DFT results

monoclinic Mn₇LaBa₁₆O₃₂ [C2/m] by r²SCAN+U => average sound velocity vm 3.14 km s⁻¹, max. P-wave velocity VP over all directions 5.59 km s⁻¹, minimum sound velocity over all directions 2.50 km s⁻¹, polycrystalline acoustic impedance 32.3 MRayl, minimum lattice thermal conductivity at 300 K (Cahill model) 0.88 W/(m·K)
orthorhombic GaBiO₄ [Cmmm] by DFT (r2SCAN) => average sound velocity vm 3.45 km s⁻¹, max. P-wave velocity VP over all directions 7.34 km s⁻¹, minimum sound velocity over all directions 2.14 km s⁻¹, polycrystalline acoustic impedance 48.4 MRayl, minimum lattice thermal conductivity at 300 K (Cahill model) 1.13 W/(m·K)
monoclinic wolframite scandium niobate by DFT (r2SCAN) => average sound velocity vm 4.20 km s⁻¹, max. P-wave velocity VP over all directions 8.53 km s⁻¹, minimum sound velocity over all directions 2.83 km s⁻¹, polycrystalline acoustic impedance 36.1 MRayl, minimum lattice thermal conductivity at 300 K (Cahill model) 1.28 W/(m·K)
monoclinic strontium gallate [P2₁/c] by DFT (r2SCAN) => average sound velocity vm 3.12 km s⁻¹, max. P-wave velocity VP over all directions 5.88 km s⁻¹, minimum sound velocity over all directions 2.44 km s⁻¹, polycrystalline acoustic impedance 25.3 MRayl, minimum lattice thermal conductivity at 300 K (Cahill model) 0.91 W/(m·K)
TiGe2O6 [C2/c] by r²SCAN+rVV10 => average sound velocity vm 3.99 km s⁻¹, max. P-wave velocity VP over all directions 6.82 km s⁻¹, minimum sound velocity over all directions 3.17 km s⁻¹, polycrystalline acoustic impedance 26.7 MRayl, minimum lattice thermal conductivity at 300 K (Cahill model) 1.16 W/(m·K)
Pb8Ge7VF48 [P-1] by DFT (r2SCAN) => average sound velocity vm 1.52 km s⁻¹, max. P-wave velocity VP over all directions 3.83 km s⁻¹, minimum sound velocity over all directions 0.84 km s⁻¹, polycrystalline acoustic impedance 14.6 MRayl, minimum lattice thermal conductivity at 300 K (Cahill model) 0.52 W/(m·K)
tetragonal Sn₂Ba₃ [P4₃2₁2] by r²SCAN+rVV10 => average sound velocity vm 1.96 km s⁻¹, max. P-wave velocity VP over all directions 3.28 km s⁻¹, minimum sound velocity over all directions 1.40 km s⁻¹, polycrystalline acoustic impedance 17.0 MRayl, minimum lattice thermal conductivity at 300 K (Cahill model) 0.31 W/(m·K)
orthorhombic Sn₁₅AlCu₄₈ [Fmm2] by DFT (r2SCAN) (remark: metallic, and in good metals electrons carry most of the heat) => average sound velocity vm 2.55 km s⁻¹, max. P-wave velocity VP over all directions 4.88 km s⁻¹, minimum sound velocity over all directions 2.06 km s⁻¹, polycrystalline acoustic impedance 41.2 MRayl, minimum lattice thermal conductivity at 300 K (Cahill model) 0.80 W/(m·K)
Ba7SrCu16O16 [I-42m] by DFT (r2SCAN) => average sound velocity vm 2.20 km s⁻¹, max. P-wave velocity VP over all directions 5.23 km s⁻¹, minimum sound velocity over all directions 1.68 km s⁻¹, polycrystalline acoustic impedance 25.3 MRayl, minimum lattice thermal conductivity at 300 K (Cahill model) 0.67 W/(m·K)
triclinic Nb₈FeCa₇F₄₈ [P1̄] by DFT (r2SCAN) => average sound velocity vm 1.96 km s⁻¹, max. P-wave velocity VP over all directions 4.43 km s⁻¹, minimum sound velocity over all directions 1.23 km s⁻¹, polycrystalline acoustic impedance 8.0 MRayl, minimum lattice thermal conductivity at 300 K (Cahill model) 0.53 W/(m·K)
Sr5Bi3 [P63/mcm] by r²SCAN+rVV10 (remark: metallic, and in good metals electrons carry most of the heat) => average sound velocity vm 2.11 km s⁻¹, max. P-wave velocity VP over all directions 3.64 km s⁻¹, minimum sound velocity over all directions 1.72 km s⁻¹, polycrystalline acoustic impedance 18.7 MRayl, minimum lattice thermal conductivity at 300 K (Cahill model) 0.34 W/(m·K)
hexagonal CrGe₂ [P6₂22] by DFT (r2SCAN) => average sound velocity vm 3.13 km s⁻¹, max. P-wave velocity VP over all directions 4.83 km s⁻¹, minimum sound velocity over all directions 2.71 km s⁻¹, polycrystalline acoustic impedance 31.9 MRayl, minimum lattice thermal conductivity at 300 K (Cahill model) 0.84 W/(m·K)
cubic Y₂₇PN₂₆ [Fm3̄m] by DFT (r2SCAN) => average sound velocity vm 5.10 km s⁻¹, max. P-wave velocity VP over all directions 7.56 km s⁻¹, minimum sound velocity over all directions 4.57 km s⁻¹, polycrystalline acoustic impedance 43.3 MRayl, minimum lattice thermal conductivity at 300 K (Cahill model) 1.23 W/(m·K)
cubic BiAuSr₂ [Fm3̄m] by r²SCAN+rVV10 => average sound velocity vm 1.90 km s⁻¹, max. P-wave velocity VP over all directions 3.32 km s⁻¹, minimum sound velocity over all directions 1.52 km s⁻¹, polycrystalline acoustic impedance 23.6 MRayl, minimum lattice thermal conductivity at 300 K (Cahill model) 0.36 W/(m·K)
trigonal AlGeO₃ [P3̄1m] by DFT (r2SCAN) => average sound velocity vm 4.63 km s⁻¹, max. P-wave velocity VP over all directions 8.99 km s⁻¹, minimum sound velocity over all directions 3.17 km s⁻¹, polycrystalline acoustic impedance 32.4 MRayl, minimum lattice thermal conductivity at 300 K (Cahill model) 1.36 W/(m·K)
arsenopyrite-type FeAsTe by DFT (r2SCAN) => average sound velocity vm 3.86 km s⁻¹, max. P-wave velocity VP over all directions 6.14 km s⁻¹, minimum sound velocity over all directions 3.08 km s⁻¹, polycrystalline acoustic impedance 44.8 MRayl, minimum lattice thermal conductivity at 300 K (Cahill model) 0.91 W/(m·K)
triclinic Mo₁₅Y₁₆O₄₈Te [P1̄] by r²SCAN+U => average sound velocity vm 3.62 km s⁻¹, max. P-wave velocity VP over all directions 7.33 km s⁻¹, minimum sound velocity over all directions 2.98 km s⁻¹, polycrystalline acoustic impedance 40.4 MRayl, minimum lattice thermal conductivity at 300 K (Cahill model) 1.12 W/(m·K)
tetragonal SnCdCu₂Te₄ [I4̄2m] by r²SCAN+rVV10 => average sound velocity vm 2.03 km s⁻¹, max. P-wave velocity VP over all directions 3.83 km s⁻¹, minimum sound velocity over all directions 1.43 km s⁻¹, polycrystalline acoustic impedance 21.9 MRayl, minimum lattice thermal conductivity at 300 K (Cahill model) 0.41 W/(m·K)
Sc4Te3Se [Cmmm] by r²SCAN+rVV10 (remark: metallic, and in good metals electrons carry most of the heat) => average sound velocity vm 2.66 km s⁻¹, max. P-wave velocity VP over all directions 5.53 km s⁻¹, minimum sound velocity over all directions 1.73 km s⁻¹, polycrystalline acoustic impedance 25.8 MRayl, minimum lattice thermal conductivity at 300 K (Cahill model) 0.60 W/(m·K)
hexagonal perovskite Ta₄Ba₅O₁₅ by DFT (r2SCAN) => average sound velocity vm 3.21 km s⁻¹, max. P-wave velocity VP over all directions 5.71 km s⁻¹, minimum sound velocity over all directions 2.45 km s⁻¹, polycrystalline acoustic impedance 41.5 MRayl, minimum lattice thermal conductivity at 300 K (Cahill model) 0.93 W/(m·K)
tetragonal ordered AlAs₀.₅P₀.₅ [P4̄m2] by DFT (r2SCAN) => average sound velocity vm 4.38 km s⁻¹, max. P-wave velocity VP over all directions 7.37 km s⁻¹, minimum sound velocity over all directions 3.28 km s⁻¹, polycrystalline acoustic impedance 21.2 MRayl, minimum lattice thermal conductivity at 300 K (Cahill model) 0.92 W/(m·K)
CaMg2Bi2 [P-3m1] by r²SCAN+rVV10 => average sound velocity vm 2.41 km s⁻¹, max. P-wave velocity VP over all directions 3.81 km s⁻¹, minimum sound velocity over all directions 2.02 km s⁻¹, polycrystalline acoustic impedance 20.7 MRayl, minimum lattice thermal conductivity at 300 K (Cahill model) 0.45 W/(m·K)
rhombohedral Al₃CuNb₂ [R3̄m] by DFT (r2SCAN) (remark: metallic, and in good metals electrons carry most of the heat) => average sound velocity vm 5.04 km s⁻¹, max. P-wave velocity VP over all directions 7.61 km s⁻¹, minimum sound velocity over all directions 4.46 km s⁻¹, polycrystalline acoustic impedance 44.8 MRayl, minimum lattice thermal conductivity at 300 K (Cahill model) 1.21 W/(m·K)
triclinic Cs₃CaCu₄S₈O₃₂ [P1] by r²SCAN+U => average sound velocity vm 2.26 km s⁻¹, max. P-wave velocity VP over all directions 5.26 km s⁻¹, minimum sound velocity over all directions 1.12 km s⁻¹, polycrystalline acoustic impedance 13.6 MRayl, minimum lattice thermal conductivity at 300 K (Cahill model) 0.71 W/(m·K)